Calculated properties

Task: estimate the PBEsol on HSE06 geometries result for Mg on Si's site next to P on Si's site in β-Si3N4 (P63/m) (charge +1, spin 1, about C1 symmetry, nucleus: Si with 4 N at 1.71 to 1.74 Å, 1.74 Å from the atom with the most spin) (remark: the isotropic part lacks core polarization).
Answer: ²⁹Si isotropic hyperfine coupling constant 9.85 MHz and axial component b of the ²⁹Si hyperfine tensor (A∥ = a + 2b) 0.18 MHz

Task: estimate the DD-PBE0 on HSE06 geometries result for a nearest-neighbor Te_Si–Bi_Si pair in c-Si (charge 0, spin 1/2, about C3v symmetry, nucleus: Si with 4 Si at 2.34 to 2.36 Å, 5.74 Å from the atom with the most spin, mean of 3 alike) (remark: probably depends on the cell's size; the isotropic part lacks core polarization).
Answer: ²⁹Si isotropic hyperfine coupling constant -21.4 MHz and axial component b of the ²⁹Si hyperfine tensor (A∥ = a + 2b) -0.35 MHz

Q: What does HSE06 hybrid DFT give for a nearest-neighbor V_C–Sc_Si pair in 4H-SiC (4H polytype, charge -2, spin 1/2, on the hexagonal site of C and the quasi-cubic site of Si, about Cs symmetry, nucleus: Si with 3 C at 1.91 to 1.92 Å, 2.67 Å from the atom with the most spin) (remark: the isotropic part lacks core polarization)?
A: The ²⁹Si isotropic hyperfine coupling constant is 26.1 MHz and the axial component b of the ²⁹Si hyperfine tensor (A∥ = a + 2b) is 1.01 MHz.